## rhodium cyclo[C(CH2)CHCHCHCH] fragment on Rh(211) with a 5.6 O/nm² precoverage, 1.07 nm² cell
RPBE//rev-vdW-DF2 results
remark: the same calculation in rev-vdW-DF2 missed its lab check on clean surfaces; the search may have missed a lower arrangement of the layer
E_form (ref. Rh(s), CH4(g), H2(g)): 7.10 eV